First-principles data

When an In atom (bonded to 5 O and 1 H; to 5 O without the defect; 1.94 Å from the defect) at interstitial H (charge -1; as H on metal; nearest metals Zn at 1.6 Å, In at 1.9 Å, Zn at 2.4 Å, Zn at 2.7 Å and In at 2.8 Å) in non-crystalline In-Zn oxide of metal composition In:Zn = 1:1 is calculated with r²SCAN (remark: such values missed their lab check, which had only other elements; a learned potential made the glass; usually not the lowest form at this charge), the quadrupole coupling C_Q of ¹¹⁵In is 95 MHz and the field-gradient asymmetry η is 0.84.
We ran r²SCAN on an In atom (bonded to 6 O; to 5 O without the defect; 3.80 Å from the defect) at interstitial H (charge -1; as H on metal; nearest metals In at 1.7 Å, In at 2.1 Å, Zn at 2.5 Å, In at 3.2 Å and In at 3.4 Å) in amorphous 2:1:1 indium-gallium-zinc oxide (remark: such values missed their lab check, which had only other elements; a learned potential made the glass; usually not the lowest form at this charge; includes a lasting rearrangement of the glass; the sign means little, as η is near 1) and found that its quadrupole coupling C_Q of ¹¹⁵In is 190 MHz and its field-gradient asymmetry η is 0.92.
When an In atom (bonded to 6 O; 3.43 Å from the defect) at an O vacancy (charge +2; the missing O was bonded to 1 In and 2 Ga; nearest metals Ga at 2.0 Å, In at 2.1 Å, Ga at 2.3 Å, Zn at 2.7 Å and In at 3.4 Å) in amorphous In-Ga-Zn oxide (In:Ga:Zn = 3:1:1) is calculated with LAK on r2SCAN geometries (remark: such values missed their lab check, which had only other elements; a learned potential made the glass), the quadrupole coupling C_Q of ¹¹⁵In is -205 MHz.
We ran r²SCAN on an In atom (bonded to 5 O at 2.01 to 2.22 Å) in amorphous InGaZnO4 of low density (5.53 g/cm³) (defect-free, quenched sample 4) (remark: such values missed their lab check, which had only other elements; a learned potential made the glass; the sign means little, as η is near 1) and found that its quadrupole coupling C_Q of ¹¹⁵In is -267 MHz and its field-gradient asymmetry η is 0.96.
When an In atom (bonded to 6 O at 2.04 to 2.49 Å) in amorphous 4:2:3 indium-gallium-zinc oxide (pristine structure from quench run 1) is calculated with LAK on r2SCAN geometries (remark: such values missed their lab check, which had only other elements; a learned potential made the glass), the quadrupole coupling C_Q of ¹¹⁵In is -211 MHz.
We ran LAK on r2SCAN geometries on an In atom (bonded to 6 O at 2.11 to 2.21 Å) in non-crystalline In-Ga oxide of metal composition In:Ga = 3:1 (pristine structure from quench run 2) (remark: such values missed their lab check, which had only other elements; a learned potential made the glass) and found that its quadrupole coupling C_Q of ¹¹⁵In is 74 MHz.
We ran LAK on r2SCAN geometries on an In atom (bonded to 6 O; 3.69 Å from the defect) at an O vacancy holding one H (charge +1; as H on metal; the missing O was bonded to 3 In and 1 Zn; nearest metals Zn at 2.0 Å, In at 2.2 Å, In at 2.5 Å, In at 2.5 Å and In at 3.6 Å) in amorphous 3:1:2 indium-gallium-zinc oxide (remark: such values missed their lab check, which had only other elements; a learned potential made the glass) and found that its quadrupole coupling C_Q of ¹¹⁵In is 113 MHz.
When an In atom (bonded to 6 O; 2.52 Å from the defect) at interstitial H (charge -1; as a hydroxyl; nearest metals Zn at 2.4 Å, In at 2.5 Å, In at 2.6 Å, In at 2.9 Å and In at 3.1 Å) in amorphous 5:1:3 indium-gallium-zinc oxide is calculated with HSE06 on r2SCAN geometries (remark: such values missed their lab check, which had only other elements; a learned potential made the glass; it may ionize in a larger cell; metals trap two of the electrons, and in HSE06 such forms are almost never as stable as charge +1; includes a lasting rearrangement of the glass; the sign means little, as η is near 1), the quadrupole coupling C_Q of ¹¹⁵In is -102 MHz.
We ran r²SCAN on an In atom (bonded to 6 O; 3.09 Å from the defect) at interstitial H (charge +1; as a hydroxyl; nearest metals Zn at 2.2 Å, Zn at 2.5 Å, In at 2.6 Å, In at 2.7 Å and Ga at 2.9 Å) in amorphous 5:1:6 indium-gallium-zinc oxide (remark: such values missed their lab check, which had only other elements; a learned potential made the glass) and found that its quadrupole coupling C_Q of ¹¹⁵In is -191 MHz and its field-gradient asymmetry η is 0.74.
We ran r²SCAN on an In atom (bonded to 5 O at 2.08 to 2.29 Å) in In2O3 in the amorphous state (pristine structure from quench run 1) (remark: such values missed their lab check, which had only other elements; a learned potential made the glass; the sign means little, as η is near 1) and found that its quadrupole coupling C_Q of ¹¹⁵In is 109 MHz and its field-gradient asymmetry η is 1.
When an In atom (bonded to 5 O; 2.90 Å from the defect) at an O vacancy holding one H (charge -1; as H on metal; the missing O was bonded to 1 In and 2 Ga; nearest metals Ga at 1.9 Å, In at 2.5 Å, Ga at 2.7 Å, In at 3.0 Å and In at 3.6 Å) in amorphous 1:2:1 indium-gallium-zinc oxide is calculated with r²SCAN (remark: such values missed their lab check, which had only other elements; a learned potential made the glass; metals trap two of the electrons, and in HSE06 such forms are almost never as stable as charge +1; includes a lasting rearrangement of the glass; the sign means little, as η is near 1), the quadrupole coupling C_Q of ¹¹⁵In is -150 MHz and the field-gradient asymmetry η is 0.94.
When an In atom (bonded to 5 O at 2.06 to 2.21 Å) in amorphous 4:1:1 indium-gallium-zinc oxide (pristine structure from quench run 1) is calculated with r²SCAN (remark: such values missed their lab check, which had only other elements; a learned potential made the glass), the quadrupole coupling C_Q of ¹¹⁵In is -251 MHz and the field-gradient asymmetry η is 0.35.
We ran HSE06 on r2SCAN geometries on an In atom (neighbours O at 2.04, 2.16, 2.24, 2.28 and 2.39 Å; nearest metal Zn at 3.24 Å; 3.01 Å from the defect) at interstitial H (charge +1; as a hydroxyl; nearest metals Ga at 2.6 Å, In at 2.6 Å, Ga at 2.7 Å, In at 2.8 Å and In at 3.0 Å) in amorphous In-Ga-Zn oxide (In:Ga:Zn = 2:3:1) (remark: such values missed their lab check, which had only other elements; a learned potential made the glass) and found that its quadrupole coupling C_Q of ¹¹⁵In is 281 MHz and its field-gradient asymmetry η is 0.12.
When an In atom (bonded to 6 O; 2.57 Å from the defect) at interstitial H (charge -1; as H on metal; nearest metals In at 1.9 Å, In at 2.2 Å, In at 2.6 Å, In at 3.2 Å and In at 3.3 Å) in amorphous 10:1:1 indium-gallium-zinc oxide is calculated with HSE06 on r2SCAN geometries (remark: such values missed their lab check, which had only other elements; a learned potential made the glass; usually not the lowest form at this charge), the quadrupole coupling C_Q of ¹¹⁵In is 129 MHz.
We ran r²SCAN on an In atom (bonded to 5 O; 3.95 Å from the defect) at interstitial H (charge +1; as a hydroxyl; nearest metals Zn at 2.4 Å, Zn at 2.5 Å, Ga at 2.6 Å, Zn at 2.7 Å and In at 2.7 Å) in amorphous 1:3:2 indium-gallium-zinc oxide (remark: such values missed their lab check, which had only other elements; a learned potential made the glass) and found that its quadrupole coupling C_Q of ¹¹⁵In is -168 MHz and its field-gradient asymmetry η is 0.75.
We ran LAK on r2SCAN geometries on an In atom (bonded to 5 O; to 6 O without the defect; 3.96 Å from the defect) at interstitial H (charge +1; as a hydroxyl; nearest metals Zn at 2.3 Å, In at 2.6 Å, In at 2.8 Å, Ga at 2.8 Å and Zn at 3.3 Å) in amorphous 1:1:2 indium-gallium-zinc oxide (remark: such values missed their lab check, which had only other elements; a learned potential made the glass) and found that its quadrupole coupling C_Q of ¹¹⁵In is -292 MHz.
We ran HSE06 on r2SCAN geometries on an In atom (bonded to 6 O at 2.07 to 2.41 Å) in non-crystalline In-Ga oxide of metal composition In:Ga = 1:1 (pristine structure from quench run 1) (remark: such values missed their lab check, which had only other elements; a learned potential made the glass; the sign means little, as η is near 1) and found that its quadrupole coupling C_Q of ¹¹⁵In is 211 MHz.